An O atom (bonded to 2 In, 1 Ga and 1 Zn; 3.18 Å from the defect) at an O vacancy (charge +2; the missing O was bonded to 2 In and 2 Ga; nearest metals In at 2.2 Å, Ga at 2.3 Å, Ga at 2.4 Å, In at 2.7 Å and Ga at 3.3 Å) in amorphous InGaZnO4 was studied in LAK on r2SCAN geometries (remark: such values missed their lab check; a learned potential made the glass), where its C_Q(¹⁷O) equals 2.00 MHz.
An O atom (neighbours Zn at 1.93 Å (which has 4 O), Zn at 2.10 Å (4 O), In at 2.13 Å (5 O), In at 2.42 Å (4 O); 3.05 Å from the defect) at an O vacancy with one H 2.5 Å away (charge -1; as H on metal; the missing O was bonded to 2 In and 2 Zn; the metals nearest to the vacant site are In at 1.6 Å, In at 1.9 Å, In at 2.5 Å, Zn at 2.5 Å and Zn at 2.8 Å) in In-Ga-Zn oxide (amorphous, 5:1:6 metal atomic ratio) was studied in r²SCAN (remark: such values missed their lab check; a learned potential made the glass; it may ionize in a larger cell; metals trap two of the electrons, and in HSE06 such forms are almost never as stable as charge +1; includes a lasting rearrangement of the glass), where its C_Q(¹⁷O) equals -2.51 MHz and its η_Q equals 0.65.
Within HSE06 on r2SCAN geometries, an O atom (bonded to 2 In and 2 Zn; 2.19 Å from the defect) at interstitial H (charge -1; as a hydroxyl; nearest metals Zn at 2.5 Å, Zn at 2.6 Å, Zn at 2.6 Å, In at 2.7 Å and In at 2.8 Å) in amorphous In-Zn mixed oxide with a molar In-to-Zn ratio of 2:1 (remark: such values missed their lab check; a learned potential made the glass; it may ionize in a larger cell; metals trap two of the electrons, and in HSE06 such forms are almost never as stable as charge +1; the sign means little, as η is near 1) is found to have a C_Q(¹⁷O) of -3.22 MHz.
An O atom (bonded to 3 Ga and 1 Zn; to 2 Ga and 1 Zn without the defect; 2.51 Å from the defect) at an O vacancy (charge +2; the missing O was bonded to 3 Ga; nearest metals Ga at 1.9 Å, Ga at 2.8 Å, Ga at 2.9 Å, Ga at 3.1 Å and Ga at 3.6 Å) in amorphous Ga-Zn oxide (Ga:Zn = 5:1) was studied in r²SCAN (remark: such values missed their lab check; a learned potential made the glass; includes a lasting rearrangement of the glass), where its C_Q(¹⁷O) equals 3.05 MHz and its η_Q equals 0.77.
An O atom (bonded to 2 Ga and 1 Zn at 1.82 to 1.96 Å) in amorphous Ga-Zn mixed oxide with a molar Ga-to-Zn ratio of 2:1 (pristine structure from quench run 3) was studied in HSE06 on r2SCAN geometries (remark: such values missed their lab check; a learned potential made the glass), where its C_Q(¹⁷O) equals 6.03 MHz.
An O atom (bonded to 3 Ga; 3.95 Å from the defect) at an O vacancy holding two H (charge +2; as one H on metal and a hydroxyl; the missing O was bonded to 2 In and 2 Ga; nearest metals Ga at 2.0 Å, In at 2.3 Å, Ga at 2.3 Å, In at 3.0 Å and In at 3.3 Å) in amorphous In-Ga mixed oxide with a molar In-to-Ga ratio of 1:1 was studied in r²SCAN (remark: such values missed their lab check; a learned potential made the glass), where its C_Q(¹⁷O) equals 5.62 MHz and its η_Q equals 0.37.
Within HSE06 on r2SCAN geometries, an O atom (bonded to 2 Ga and 1 Zn; 2.69 Å from the defect) at an O vacancy holding two H (charge 0; as two H on metals; the missing O was bonded to 2 Ga and 1 Zn; nearest metals Ga at 1.8 Å, Ga at 2.1 Å, Zn at 2.1 Å, Ga at 3.5 Å and Zn at 3.7 Å) in amorphous Ga-Zn mixed oxide with a molar Ga-to-Zn ratio of 1:1 (remark: such values missed their lab check; a learned potential made the glass) is found to have a C_Q(¹⁷O) of 4.54 MHz.
Within HSE06 on r2SCAN geometries, an O atom (bonded to 1 In, 1 Ga and 1 Zn; 3.04 Å from the defect) at an O vacancy (charge 0; the missing O was bonded to 4 In; nearest metals In at 1.8 Å, In at 1.9 Å, In at 1.9 Å, In at 3.6 Å and In at 3.7 Å) in In-Ga-Zn oxide (amorphous, 5:1:3 metal atomic ratio) (remark: such values missed their lab check; a learned potential made the glass) is found to have a C_Q(¹⁷O) of -5.10 MHz.
Within HSE06 on r2SCAN geometries, an O atom (bonded to 3 Ga; 3.77 Å from the defect) at an O vacancy holding two H (charge +2; as one H on metal and a hydroxyl; the missing O was bonded to 3 Ga; nearest metals Ga at 1.9 Å, Ga at 1.9 Å, Ga at 3.1 Å, Ga at 3.8 Å and Ga at 3.9 Å) in amorphous In-Ga oxide (In:Ga = 1:5) (remark: such values missed their lab check; a learned potential made the glass) is found to have a C_Q(¹⁷O) of 4.47 MHz.
Within LAK on r2SCAN geometries, an O atom (bonded to 2 In and 2 Zn; 3.39 Å from the defect) at an O vacancy (charge 0; the missing O was bonded to 2 In and 1 Zn; nearest metals In at 1.6 Å, Zn at 1.6 Å, In at 2.1 Å, Zn at 2.9 Å and Zn at 3.2 Å) in amorphous In-Zn oxide (In:Zn = 1:2) (remark: such values missed their lab check; a learned potential made the glass) is found to have a C_Q(¹⁷O) of 1.12 MHz.
An O atom (bonded to 1 In and 2 Ga; 3.74 Å from the defect) at interstitial H (charge -1; as H on metal; nearest metals In at 2.0 Å, In at 2.0 Å, Ga at 2.6 Å, Zn at 3.2 Å and In at 3.3 Å) in In-Ga-Zn oxide (amorphous, 2:3:1 metal atomic ratio) was studied in LAK on r2SCAN geometries (remark: such values missed their lab check; a learned potential made the glass; usually not the lowest form at this charge), where its C_Q(¹⁷O) equals 5.80 MHz.
Within r²SCAN, an O atom (bonded to 4 In at 2.12 to 2.30 Å) (the lower in coupling of 2 such) in In-Ga-Zn oxide (amorphous, 10:1:1 metal atomic ratio) (pristine structure from quench run 7) (remark: such values missed their lab check; a learned potential made the glass) is found to have a C_Q(¹⁷O) of -2.74 MHz and a η_Q of 0.34.
An O atom (bonded to 3 In and 1 Ga; 3.03 Å from the defect) at an O vacancy holding two H (charge +2; as one H on metal and a hydroxyl; the missing O was bonded to 2 In and 2 Ga; nearest metals Ga at 1.8 Å, Ga at 1.9 Å, In at 2.7 Å, In at 3.2 Å and Ga at 3.5 Å) in amorphous In-Ga mixed oxide with a molar In-to-Ga ratio of 2:1 was studied in HSE06 on r2SCAN geometries (remark: such values missed their lab check; a learned potential made the glass; includes a lasting rearrangement of the glass), where its C_Q(¹⁷O) equals 1.41 MHz.
An O atom (neighbours Zn at 1.92 Å (which has 4 O), Zn at 1.95 Å (3 O), Zn at 2.04 Å (4 O), Zn at 2.08 Å (4 O); 3.32 Å from the defect) at an O vacancy (charge 0; the missing O was bonded to 1 In and 3 Zn; nearest metals Zn at 1.7 Å, In at 1.8 Å, Zn at 2.1 Å, Zn at 2.2 Å and Zn at 3.2 Å) in amorphous In-Zn mixed oxide with a molar In-to-Zn ratio of 1:5 was studied in r²SCAN (remark: such values missed their lab check; a learned potential made the glass; includes a lasting rearrangement of the glass), where its C_Q(¹⁷O) equals 3.66 MHz and its η_Q equals 0.10.
Within r²SCAN, an O atom (bonded to 3 In and 1 Zn; 2.70 Å from the defect) at an O vacancy with one H 2.8 Å away (charge -1; as H on metal; the missing O was bonded to 3 In; the metals nearest to the vacant site are In at 1.5 Å, In at 1.9 Å, In at 2.3 Å, In at 2.8 Å and In at 3.4 Å) in amorphous In-Zn oxide (In:Zn = 5:1) (remark: such values missed their lab check; a learned potential made the glass; metals trap two of the electrons, and in HSE06 such forms are almost never as stable as charge +1) is found to have a C_Q(¹⁷O) of -1.88 MHz and a η_Q of 0.16.
An O atom (bonded to 1 In, 1 Ga and 2 Zn; 3.04 Å from the defect) at interstitial H (charge +1; as a hydroxyl; nearest metals Zn at 2.3 Å, Ga at 2.4 Å, Zn at 2.5 Å, Ga at 2.6 Å and Zn at 3.1 Å) in In-Ga-Zn oxide (amorphous, 1:1:4 metal atomic ratio) was studied in r²SCAN (remark: such values missed their lab check; a learned potential made the glass; includes a lasting rearrangement of the glass), where its C_Q(¹⁷O) equals 1.92 MHz and its η_Q equals 0.89.